At the transition-state theory on r2SCAN+rVV10 level, the reaction Si-CH3 + NH3 → Si-NH2 + CH4 of one molecule with one Si-CH3 bond in porous organosilica glass (SiCOH) with Me/Si = 2/3 (simulation cell: Si27C18O45H54) (at one 1.84 Å bond picked for a low transition state and for a low product, with the attacked Si bonded to 3 O and 1 C, and the leaving C to 3 H and 1 Si at angles of 111°, 111° and 111° to the bond) (remark: not checked against measurements; the glass is a bond-switching model; no tunnelling or back reaction) shows a log10 of the prefactor in s⁻¹ (including the zero-point term, 25 °C) of 12.4, a log10 of the rate constant in s⁻¹ (once the molecule is beside the bond, 400 °C) of -6.0, a log10 of the rate per bond in s⁻¹ (in equilibrium with the gas at 1 bar, 400 °C) of -8.9, a log10 of the prefactor in s⁻¹ (including the zero-point term, 400 °C) of 11.3, a log10 of the rate constant in s⁻¹ (once the molecule is beside the bond, 900 °C) of 1.0 and a log10 of the rate per bond in s⁻¹ (in equilibrium with the gas at 1 bar, 900 °C) of -2.6.

At the transition-state theory on r2SCAN+rVV10 level, the reaction Si-CH3 + H2O → Si-OH + CH4 of one molecule with one Si-CH3 bond in hydrogenated amorphous silicon carbonitride (a-SiCN:H, 39 at.% H, Si36N22C28H54 cell) (one representative bond, d(Si–C) = 1.87 Å, attacked Si bound to 1 H + 3 C, leaving C to 3 H + 1 Si, angles to the bond at C = 105°, 113°, 114°) (remark: not checked against measurements; the glass is a bond-switching model; no tunnelling or back reaction) shows a log10 of the prefactor in s⁻¹ (including the zero-point term, 25 °C) of 13.5, a log10 of the rate constant in s⁻¹ (once the molecule is beside the bond, 400 °C) of -5.8, a log10 of the rate per bond in s⁻¹ (in equilibrium with the gas at 1 bar, 400 °C) of -9.3, a log10 of the prefactor in s⁻¹ (including the zero-point term, 400 °C) of 12.2, a log10 of the rate constant in s⁻¹ (once the molecule is beside the bond, 900 °C) of 1.5 and a log10 of the rate per bond in s⁻¹ (in equilibrium with the gas at 1 bar, 900 °C) of -3.0.

At the transition-state theory on r2SCAN+rVV10 level, the reaction P-O + H2 → P-H + H-O of one molecule with one P-O bond in borophosphosilicate glass with three B and two P to 14 Si (modelled as Si28B6P4O75) (at one 1.57 Å bond picked for a low product, with the attacked P bonded to 4 O, and the leaving O to 1 P and 1 Si at an angle of 163° to the bond) (remark: not checked against measurements; the glass is a bond-switching model; the highest of 2 saddles; the H passes by way of another atom; a higher saddle may lie on the way; no tunnelling or back reaction) shows a log10 of the prefactor in s⁻¹ (including the zero-point term, 25 °C) of 11.1, a log10 of the rate constant in s⁻¹ (once the molecule is beside the bond, 400 °C) of -6.1, a log10 of the rate per bond in s⁻¹ (in equilibrium with the gas at 1 bar, 400 °C) of -10.0, a log10 of the prefactor in s⁻¹ (including the zero-point term, 400 °C) of 10.9, a log10 of the rate constant in s⁻¹ (once the molecule is beside the bond, 900 °C) of 0.9 and a log10 of the rate per bond in s⁻¹ (in equilibrium with the gas at 1 bar, 900 °C) of -2.9.

According to transition-state theory on r2SCAN+rVV10, the reaction Si-O + HF → Si-F + H-O of one molecule with one Si-O bond in organosilicate glass (SiCOH) with CH3/Si = 1/3 (Si30C10O55H30 model) (one representative site, d(Si–O) = 1.62 Å, ∠Si–O–Si = 132°, attacked Si bound to 4 O, leaving O to 2 Si) (remark: not checked against measurements; the glass is a bond-switching model; the highest of 2 saddles; no tunnelling or back reaction) has a log10 of the prefactor in s⁻¹ (including the zero-point term, 25 °C) of 12.5, a log10 of the rate constant in s⁻¹ (once the molecule is beside the bond, 400 °C) of 1.0, a log10 of the rate per bond in s⁻¹ (in equilibrium with the gas at 1 bar, 400 °C) of -2.2, a log10 of the prefactor in s⁻¹ (including the zero-point term, 400 °C) of 11.9, a log10 of the rate constant in s⁻¹ (once the molecule is beside the bond, 900 °C) of 5.4 and a log10 of the rate per bond in s⁻¹ (in equilibrium with the gas at 1 bar, 900 °C) of 1.0.